DFT results

* Al3AsSb2 (space group No. 156): DFT-PBEsol mean atomic volume 27 A^3/atom
* NaRb2TlCl6 (space group R-3): r²SCAN+rVV10 formation energy -1.8 eV per atom
* FeNiCu2 (space group I-4m2): DFT-PBEsol C12 165.4 GPa, C13 162.2 GPa, C33 243.8 GPa, C44 112.3 GPa, largest atomic spin magnetic moment 2.758 μ_B, Poisson's ratio (Voigt–Reuss–Hill average) 0.330
* Cu3Pt (space group No. 139): DFT-PBEsol mean atomic volume 12 A^3/atom